According to DFT (r2SCAN), the point defect Ir_Si in alpha-Si3N4 (6c Wyckoff site, 4 N neighbors, mean distance 1.74 Å) (remark: the spin is unsure) has a unpaired electrons (charge -5) of 0.0, a local moment on the Ir atom (charge +2, in its PAW sphere) of 0.21 μB, a local moment on the Ir atom (charge 0, in its PAW sphere) of 0.55 μB, a local moment on the Ir atom (charge -2, in its PAW sphere) of 0.55 μB and a local moment on the Ir atom (charge -4, in its PAW sphere) of 0.58 μB.
At the DFT (r2SCAN) level, the point defect Br_Ge in zinc-blende GeSi (remark: a lower state may be missing) shows a unpaired electrons (charge +1) of 0.0, a unpaired electrons (charge 0) of 1 and a local moment on the Br atom (charge 0, in its PAW sphere) of 0.07 μB.
According to DFT (r2SCAN), Ba on Mg's site in MgAl2O4 spinel in Fd-3m has a unpaired electrons (charge +1) of 1 and a unpaired electrons (charge 0) of 0.0.
At the DFT (r2SCAN) level, the point defect Ag_Al in CuAu-ordered AlGaAs2 (atomically ordered alloy) (remark: the spin is unsure) shows a unpaired electrons (charge 0) of 2, a unpaired electrons (charge -1) of 1, a unpaired electrons (charge -2) of 0.0, a local moment on the Ag atom (charge 0, in its PAW sphere) of 0.20 μB and a local moment on the Ag atom (charge -1, in its PAW sphere) of 0.11 μB.
At the DFT (r2SCAN) level, the point defect H_O in ZrHfO4 in No. 4 (ordered alloy, substitution at a 2a site surrounded by 2 zirconium, 1 hafnium and 1 oxygen atoms, on average 2.21 Å away) shows a unpaired electrons (charge +1) of 0.0, a unpaired electrons (charge 0) of 1, a unpaired electrons (charge -1) of 0.0 and a local moment on the H atom (charge 0, in its PAW sphere) of 0.00 μB.
At the DFT (r2SCAN) level, W on Si's site in GeSi3 in P-4m2 (an ordered alloy, on the 1c site with 4 Si neighbours at a mean 2.36 Å) (remark: the spin is unsure) shows a unpaired electrons (charge 0) of 2, a unpaired electrons (charge -1) of 1, a local moment on the W atom (charge 0, in its PAW sphere) of 1.49 μB and a local moment on the W atom (charge -1, in its PAW sphere) of 0.79 μB.
According to DFT (r2SCAN), the point defect Cu_i in monoclinic ZrO2 in No. 14 (remark: the spin is unsure; a lower state may be missing) has a unpaired electrons (charge +3) of 0.0, a unpaired electrons (charge +2) of 1, a unpaired electrons (charge +1) of 0.0, a unpaired electrons (charge -1) of 0.0 and a local moment on the Cu atom (charge +2, in its PAW sphere) of 0.55 μB.
According to DFT (r2SCAN), the point defect Co_Al in AlAs has a unpaired electrons (charge 0) of 2, a unpaired electrons (charge -1) of 3, a local moment on the Co atom (charge 0, in its PAW sphere) of 2.00 μB and a local moment on the Co atom (charge -1, in its PAW sphere) of 2.28 μB.
At the DFT (r2SCAN) level, the point defect Sc_Si in Si2ON2 in No. 36 shows a unpaired electrons (charge 0) of 1, a unpaired electrons (charge -1) of 0.0 and a unpaired electrons (charge -3) of 0.0.
According to r2SCAN+rVV10, the point defect Ni_i in AlIn3As4 in No. 215 (atomically ordered alloy) (remark: a lower state may be missing) has a unpaired electrons (charge +1) of 1, a unpaired electrons (charge 0) of 0.0 and a local moment on the Ni atom (charge +1, in its PAW sphere) of 0.66 μB.
According to r2SCAN+rVV10, the point defect Cr_Mo in 2H-MoS2 has a unpaired electrons (charge 0) of 0.0, a unpaired electrons (charge -1) of 1 and a local moment on the Cr atom (charge -1, in its PAW sphere) of 1.48 μB.
At the DFT (r2SCAN) level, Ti on W's site in WO3 in P21/c shows a unpaired electrons (charge +2) of 0.0, a unpaired electrons (charge +1) of 1, a unpaired electrons (charge 0) of 0.0 and a unpaired electrons (charge -2) of 0.0.
At the DFT (r2SCAN) level, the point defect Ru_Hf in baddeleyite-type HfO2 (remark: the spin is unsure) shows a unpaired electrons (charge -4) of 0.0, a local moment on the Ru atom (charge +3, in its PAW sphere) of 0.74 μB, a local moment on the Ru atom (charge +2, in its PAW sphere) of 1.36 μB, a local moment on the Ru atom (charge +1, in its PAW sphere) of 2.14 μB, a local moment on the Ru atom (charge 0, in its PAW sphere) of 1.57 μB and a local moment on the Ru atom (charge -1, in its PAW sphere) of 0.88 μB.
At the r2SCAN+rVV10 level, the point defect Ti_i in AlSb (remark: the spin is unsure; a lower state may be missing) shows a unpaired electrons (charge +2) of 2, a unpaired electrons (charge +1) of 3, a unpaired electrons (charge 0) of 2, a local moment on the Ti atom (charge +2, in its PAW sphere) of 1.47 μB, a local moment on the Ti atom (charge +1, in its PAW sphere) of 1.83 μB and a local moment on the Ti atom (charge 0, in its PAW sphere) of 1.45 μB.
At the r2SCAN+rVV10 level, the point defect Cr_Sn in alpha-SnO shows a unpaired electrons (charge 0) of 4 and a local moment on the Cr atom (charge 0, in its PAW sphere) of 3.19 μB.
At the r2SCAN+rVV10 level, the point defect Ta_In in InP (remark: the spin is unsure) shows a unpaired electrons (charge +2) of 0.0, a unpaired electrons (charge +1) of 1, a unpaired electrons (charge 0) of 2, a local moment on the Ta atom (charge +1, in its PAW sphere) of 0.57 μB and a local moment on the Ta atom (charge 0, in its PAW sphere) of 1.06 μB.
At the DFT (r2SCAN) level, the point defect Bi_C in 3C-SiC shows a unpaired electrons (charge +2) of 1, a unpaired electrons (charge +1) of 0.0 and a local moment on the Bi atom (charge +2, in its PAW sphere) of 0.29 μB.
According to DFT (r2SCAN), the point defect B_N in orthorhombic Ta3N5 (4c Wyckoff site, 4 Ta neighbors, mean distance 2.14 Å) (remark: a lower state may be missing) has a unpaired electrons (charge +6) of 0.0 and a unpaired electrons (charge 0) of 0.0.
At the r2SCAN+rVV10 level, the point defect N_S in CdI2-type HfS2 shows a unpaired electrons (charge 0) of 1 and a unpaired electrons (charge -1) of 0.0.
At the DFT (r2SCAN) level, the point defect Co_i in InN (remark: a lower state may be missing) shows a unpaired electrons (charge +3) of 4, a unpaired electrons (charge +2) of 3, a local moment on the Co atom (charge +3, in its PAW sphere) of 2.54 μB and a local moment on the Co atom (charge +2, in its PAW sphere) of 2.24 μB.
At the DFT (r2SCAN) level, the point defect Fe_i in sapphire (Al2O3) (remark: a lower state may be missing) shows a unpaired electrons (charge +4) of 2, a unpaired electrons (charge +3) of 1, a unpaired electrons (charge +2) of 0.0, a unpaired electrons (charge +1) of 3, a unpaired electrons (charge 0) of 2 and a unpaired electrons (charge -2) of 2.
According to DFT (r2SCAN), interstitial Mn in wurtzite GaN in P63mc (remark: a lower state may be missing) has a unpaired electrons (charge +3) of 4, a unpaired electrons (charge +2) of 5, a unpaired electrons (charge +1) of 4, a unpaired electrons (charge 0) of 3, a local moment on the Mn atom (charge +3, in its PAW sphere) of 3.48 μB and a local moment on the Mn atom (charge +2, in its PAW sphere) of 4.09 μB.
At the DFT (r2SCAN) level, interstitial Ti in ceria (CeO2) in Fm-3m (remark: the spin is unsure; a lower state may be missing) shows a unpaired electrons (charge +4) of 0.0, a unpaired electrons (charge +2) of 2 and a local moment on the Ti atom (charge +2, in its PAW sphere) of 1.11 μB.
According to DFT (r2SCAN), the point defect N_i in Dy2O3 in No. 206 (remark: the spin is unsure; a lower state may be missing; the guest may have taken a host atom's site) has a unpaired electrons (charge -3) of 0.0.